Simulation summary

InN(11-20)/MnO₂(110) | r²SCAN+rVV10 | work of separation: 1.82 J/m² | shortest distance across: 2.12 Å | interface dipole: -2.11 eV
Fm-3m Al(110) on Fd-3m Lu2Ti2O7(110) | r²SCAN+rVV10 (remark: this method failed a lab check: work of separation) | work of separation: 0.911 J/m²
Dy(10-10)/GeSe(001), fit 2 | r²SCAN+rVV10 (remark: this method failed a lab check: work of separation) | work of separation: 2.04 J/m²
LaRu₂(111)/hexagonal MoTe₂(0001) | r²SCAN+rVV10 (remark: this method failed a lab check: work of separation) | work of separation: 1.12 J/m²
InSe(0001) [P-6m2] covered by NbSe₂(0001) | r²SCAN+rVV10 with HSE06 band edges (remark: this method failed a lab check: a barrier's change between two metals on one substrate) | electron barrier: 0.992 eV | hole barrier: 0.109 eV
ZrSe3 on MoSe2 | r²SCAN+rVV10 with HSE06 band edges | electron barrier from the lower sheet into the upper: -0.770 eV
TmMg(110)/AlInN₂(100) [wurtzite (11-20)] | r²SCAN+rVV10 | shortest distance across: 2.11 Å | interface dipole: 0.391 eV
RuGa₂(010)/BaBr₂(001) heterointerface | r²SCAN+rVV10 with HSE06 band edges | valence offset (film less substrate): 3.11 eV | conduction offset (film less substrate): -1.49 eV
monoclinic zinc tungstate | r²SCAN | bulk modulus: 161 GPa; vs observed: bulk modulus 145 GPa (wolframite)
P-3m1 CaMg2Sb2(10-11) on R-3m Sb2Te2Se(0001) | r²SCAN+rVV10 | work of separation: 0.337 J/m² | shortest distance across: 3.03 Å | interface dipole: -0.138 eV
BAs(110) covered by Pd(110) | r²SCAN+rVV10 with HSE06 band edges (remark: this method failed a lab check: a barrier's change between two metals on one substrate) | electron barrier: 1.45 eV | hole barrier: 0.306 eV
La₄Ti₃O₁₂(0001)/TiO₂(101) [P4₂/mnm] heterointerface, fit 2 | r²SCAN+rVV10 with HSE06 band edges | valence offset (film less substrate): -0.0404 eV | conduction offset (film less substrate): 1.08 eV